First-principles data

## surface reaction CH(ads) + O(ads) → OH(ads) + C(ads) on Mo(110)
rev-vdW-DF2 results
remark: this method missed its lab check
barrier height from the separately adsorbed reactants: 2.04 eV

## low-density amorphous InGaZnO4 (4.75 g/cm³), O atom (neighbours Zn at 1.84 Å (which has 3 O), Zn at 1.85 Å (4 O), Zn at 1.96 Å (4 O)), defect-free, quenched sample 6
r²SCAN ΔSCF results
remark: not checked against measurements; a learned potential made the glass
O 1s core-level binding energy shift relative to the O average in the defect-free film: -0.30 eV

## reaction Ru(CH2CHCH2)2(cod)(g) + 3/2 (CH3)3CNH2(g) → Ru(s) + 37/6 CH3CHCH2(g) + 3/2 HCN(g), cod: 1,5-cyclooctadiene
CCSD(T) with measured sublimation enthalpies results
enthalpy of reaction at 298 K: 3.04 eV

## reaction Pt(CH3)3Cp(g) + SiH2I2(g) → PtSi(s) + CpH(g) + 3/2 C2H4(g) + H2(g) + 2 HI(g)
optB88-vdW//rev-vdW-DF2 results
remark: this method missed its lab check, putting depositions too far uphill
reaction energy without zero-point or thermal corrections: 0.15 eV
free energy of reaction, ΔG_r, at 200 °C and a partial pressure of 1 bar for each gas: -2.27 eV
free energy of reaction, ΔG_r, at 300 °C and a partial pressure of 1 bar for each gas: -2.70 eV
free energy of reaction, ΔG_r, at 400 °C and a partial pressure of 1 bar for each gas: -3.13 eV

## ReF6 adsorbed on the hydroxylated α-Al2O3 (0001) surface (15.3 bridging OH nm⁻²), coverage 0.73 per nm², intact
r²SCAN+rVV10 results
remark: a bond of the surface opens
net QTAIM charge of the adsorbate: -0.57 e
adsorption-induced vacuum level shift: 1.88 eV
size of the Hirshfeld-partitioned spin moment on the adsorbed species: 0.88 μB

## wurtzite GaN with 4.17% Li and 4.17% Nb on the cation sublattice, stress-free, one quasi-random Ga44Li2Nb2N48 cell
DFT-LDA results
remark: not checked against measurements
thickness-extensional coupling factor squared, k_t²: 2.2 %

## amorphous SiO2 with 4.1 OH per 100 Å² of surface, ZrCl4 adsorbed on a full inhibitor layer of (dimethylamino)trimethylsilane (bound by SiMe3(NMe2) + H* → SiC3H9* + C2H7N; 2.8 per nm²), less one molecule per cell,, 1.45 nm² cell
transition-state theory on rev-vdW-DF2//r²SCAN+rVV10 results
remark: not checked against measurements; one patch of a glass that a learned potential made; the slab has a lower form; with estimated vibrations
Arrhenius activation energy of molecular desorption at 250 °C: 0.72 eV
common logarithm of k_des in s⁻¹ for the molecularly adsorbed species leaving intact at 150 °C: 8.7
common logarithm of k_des in s⁻¹ for the molecularly adsorbed species leaving intact at 250 °C: 10.4
common logarithm of k_des in s⁻¹ for the molecularly adsorbed species leaving intact at 350 °C: 11.5

## wurtzite AlN with 8.33% Ca and 8.33% Si on the cation sublattice, (0001) film at +2% biaxial strain, one quasi-random Al40Ca4Si4N48 cell, single domain
GGA-PBEsol results
remark: not checked against measurements
stiffness matrix element C11: 302 GPa
stiffness matrix element C12: 106 GPa
stiffness matrix element C13: 107 GPa
stiffness matrix element C33: 260 GPa
stiffness matrix element C44: 104 GPa

## gas-phase dissociation SiMe2(OH) → SiMe2 + OH
r²SCAN-D4//ωB97X-D3(BJ) results
remark: not checked against measurements
bond dissociation energy at 0 K: 4.51 eV

## diamond cubic Si [Fd-3m], Al on Si's site next to a vacancy of Si, charge -1, spin 1, about D3d symmetry, nucleus: Si with 4 Si at 2.35 to 2.36 Å, 3.96 Å from the atom with the most spin, mean of 12 alike
HSE results
remark: the ground state is unsure; the isotropic part lacks core polarization
²⁹Si principal hyperfine coupling constant (smallest in magnitude): -2.82 MHz
²⁹Si principal hyperfine coupling constant (intermediate in magnitude): -2.88 MHz
largest-magnitude principal value of the ²⁹Si hyperfine tensor: -7.19 MHz

## β-ZrF4(-111), reaction Zr* + 4 F* + 2 CO(g) → Zr vacancy + ZrF4(CO)2(g) at a top Zr atom (originally bonded to 6 F), 1.80 nm² cell
RPBE//r²SCAN+rVV10 results
remark: not checked against measurements
energy change of the overall reaction per etched atom: 0.39 eV

## gas-phase dissociation MoMeCl5⁺ (rearranged) → MoCl5⁺ + CH3
ωB97M-V//ωB97X-D3(BJ) results
remark: not checked against measurements
energy change on dissociation at 0 K: 3.13 eV

## amorphous indium-gallium oxide (2:1 In:Ga), In atom (bonded to 5 O and 1 H; to 6 O without the defect; 2.18 Å from the defect) at an O vacancy holding two H (charge +2; as one H on metal and a hydroxyl; the missing O was bonded to 4 In; nearest metals In at 2.1 Å, In at 2.2 Å, In at 2.3 Å, In at 2.6 Å and In at 3.6 Å)
LAK on r²SCAN geometries results
remark: such values missed their lab check, which had only other elements; a learned potential made the glass; the sign means little, as η is near 1
C_Q (e²qQ/h) of ¹¹⁵In: 217 MHz

## Σ3 (112) symmetric tilt grain boundary about the [1-10] axis in CsCl-type NiAl, with Mo substituting for Ni, 1.24 solute atoms per nm²
GGA-PBEsol results
remark: not checked against measurements
ΔE_seg, most stable site, referenced to the like site in bulk NiAl (negative for binding): -0.45 eV

## gaseous GeH(SiH3), name: hydrido(silyl)germanium
r²SCAN-D4//ωB97X-D3(BJ) results
remark: this method's mean absolute error is over its lab check's limit
vertical ionization energy: 8.70 eV

## monoclinic HfO2 [P21/c], La on Hf's site next to a vacancy of O, on the O site with 3 Hf neighbours at a mean 2.08 Å, net spin 1 μB at charge +2 and 0 μB at charge +1
HISS results
ΔQ (+2/+1): 3.71 amu^½ Å
peak atomic displacement for the +2/+1 charge-state pair: 0.26 Å

## β-Ga2O3 [C2/m], Mg on Ga's site next to a vacancy of O, charge -1, on the O site with 3 Ga at 1.84 to 1.94 Å and the Ga site with 6 O at 1.94 to 2.07 Å, atom: Mg with 5 O at 1.97 to 2.09 Å, part of the defect
PBEsol ΔSCF on r²SCAN geometries results
remark: such values missed their lab check, which had only other elements; the frozen core may make Mg's shifts 10 to 20% too large
Mg 2p BE shift referenced to the magnesium-on-gallium defect with charge -1: 0.43 eV

## porous OSG low-k dielectric (SiCOH) with Si:CH3 = 3:2 (represented by Si27C18O45H54), reaction Si-O + H2 → Si-H + H-O of one molecule with one Si-O bond, at one 1.64 Å bond picked for a low transition state and for a low product, with the attacked Si bonded to 3 O and 1 C, and the leaving O to 2 Si at an angle of 128° to the bond, at the transition state
r²SCAN+rVV10 results
remark: the glass is a bond-switching model
imaginary vibrational frequency with the remaining glass atoms frozen: 884 1/cm
separation between the Si under attack and the departing O: 1.85 Å
distance between the attacked Si and the attacking H of the molecule: 1.71 Å
internuclear distance r between the attacking and transferred H atoms of the molecule: 1.23 Å
O···H distance (leaving atom to transferred atom): 1.07 Å

## ScAl intermetallic [Pm-3m], Al vacancy
RPBE + dilute-defect thermodynamics with r²SCAN vibrations results
remark: the same calculation in r2SCAN missed its lab check on diffusion in compounds
log10 of the equilibrium defect concentration per lattice site at 400 °C in the stoichiometric crystal: -6.2
log10 c_eq (per lattice site) at 400 °C, Al-rich by 0.2 at.%: -7.7
log10 c_eq (per lattice site) at 400 °C, Sc-rich by 0.2 at.%: -4.9

## HfPtAl intermetallic [P-62m], r2SCAN structure
r²SCAN results
ballistic-limit conductance per cross-sectional area, current crossing the (0001) plane: 0.658 ×10¹⁵ S/m²
ballistic-limit conductance per cross-sectional area, current crossing the (10-10) plane: 0.326 ×10¹⁵ S/m²
ballistic-limit conductance per cross-sectional area, current crossing the (11-20) plane: 0.319 ×10¹⁵ S/m²
ballistic-limit conductance per cross-sectional area, current crossing the (10-11) plane: 0.595 ×10¹⁵ S/m²

## gas-phase dissociation CF3CF=CHF⁻ → CF3CFCF⁻ + H, parent molecule: (Z)-1,2,3,3,3-pentafluoropropene
ωB97M-V//ωB97X-D3(BJ) results
remark: not checked against measurements; the ion is twisted about the double bond; the ion is at best metastable
energy change on dissociation at 0 K: 2.08 eV

## the gas-phase protolysis SiH2Cl2 + N2H4 → SiHCl2NHNH2 + H2
transition-state theory with Eckart tunneling on ωB97M-V//ωB97X-D3(BJ) results
remark: this method missed its lab check on rates
base-10 logarithm of the limiting high-pressure rate constant k_∞ in cm³ molecule⁻¹ s⁻¹ at 100 °C: -31.7
base-10 logarithm of the limiting high-pressure rate constant k_∞ in cm³ molecule⁻¹ s⁻¹ at 200 °C: -28.2
base-10 logarithm of the limiting high-pressure rate constant k_∞ in cm³ molecule⁻¹ s⁻¹ at 300 °C: -25.7
base-10 logarithm of the limiting high-pressure rate constant k_∞ in cm³ molecule⁻¹ s⁻¹ at 400 °C: -24.0

## amorphous In-Zn oxide (In:Zn = 1:3), Zn atom (bonded to 5 O at 1.91 to 2.40 Å), defect-free, quenched sample 4
r²SCAN with semicore states results
remark: such values missed their lab check; a learned potential made the glass
zinc-67 quadrupolar coupling C_Q: -24.6 MHz

## Fe + Ni system (two neutral atoms in free space), lowest electronic state found, the interaction energy over the bare nuclei's repulsion
scalar-relativistic r²SCAN results
remark: not checked against measurements
screening function of the repulsive pair potential at 2 Å: -0.000363

## Nd-doped rutile TiO2 with 2 Nd replacing Ti and 1 O vacancy per 16 formula units, lowest arrangement found, stress-free, space group P1, the ideal rutile cell's axes a ≤ b
r²SCAN+rVV10 results
remark: not checked against measurements; the rutile cell is partly reconstructed; the rutile cell can't hold a distortion that may lower it; the cell is polar, so this may be a frozen ferroelectric's response; undoped rutile TiO2 comes out much too soft; includes local shifts around the defects
polarization estimated from nominal ionic charges: 11.3 μC/cm2

## AlH(CH3)F* fragmentation step giving AlHF* + CH3* on an IrAl(110) slab with an Al/Ir mixed termination
rev-vdW-DF2 results
remark: this method missed its lab check
apparent activation barrier, referenced to the gas-phase reactant: -2.20 eV

## vapor-phase ligand metathesis of AlH(CH3)2 with Zn(C2H5)2 giving AlH(C2H5)(CH3) and Zn(C2H5)(CH3)
PW6B95-D3(BJ)//ωB97X-D3(BJ) results
remark: not checked against measurements; the saddle lies below the separated products; part of the path wasn't followed, so the barrier may be higher
ΔH‡(298 K) from separated reactants on the singlet surface: -47.3 kJ mol⁻¹

## reaction CNH2* → NH2* + C* on Si-terminated hexagonal MoSi2(10-11)
harmonic transition-state theory on r²SCAN+rVV10//rev-vdW-DF2 results
remark: the same calculation in rev-vdW-DF2 missed its lab check on barriers
lg(k_fwd/s⁻¹) at 200 °C: -1.6
lg(k_fwd/s⁻¹) at 300 °C: 0.9
lg(k_fwd/s⁻¹) at 400 °C: 2.6
log10 of the reverse rate coefficient in s⁻¹ per surface site at 300 °C, for unit coverages of the reacting species: -9.7

## S + Os system (two neutral atoms in free space), lowest electronic state found, the interaction energy over the bare nuclei's repulsion
scalar-relativistic r²SCAN results
remark: not checked against measurements
screening function of the repulsive pair potential at 0.7 Å: 0.0218
screening function of the repulsive pair potential at 0.8 Å: 0.0151
screening function of the repulsive pair potential at 0.9 Å: 0.0104

## amorphous Si3N4 with 4.3 NH2 and 4.3 NH per nm², reaction [CHO2]* + MoO2Cl2 → Cl* + [CHO2]MoO2Cl at a full inhibitor layer of HCOOH (bound by HCOOH + NH2* → CHO2* + NH3; 4.3 per nm²), less one molecule per cell,, 1.16 nm² cell
optB88-vdW//r²SCAN+rVV10 results
remark: not checked against measurements; its edge-sharing tetrahedra may be unusually reactive; one patch of a glass that a learned potential made; the slab has a lower form
reaction energy to the adsorbed products, relative to the separated reactants: -0.17 eV

## CH3* + O* → CH2* + OH* on Rh(111)
RPBE//rev-vdW-DF2 results
remark: not checked against measurements
reaction energy with each species adsorbed separately: 0.16 eV

## polar orthorhombic (Pca21) HfO2 with Ba on 3.12% of the cation sites and compensating vacancies on 1.56% of the O sites, clamped to the polar phase's (001) plane at -3% biaxial strain, in its own lowest orientation, one quasi-random Hf31BaO63 cell
r²SCAN+rVV10 results
cell volume divided by the number of cation sites: 32.91 Å³
σ_in-plane, mean (+ tensile, − compressive): -4.8 GPa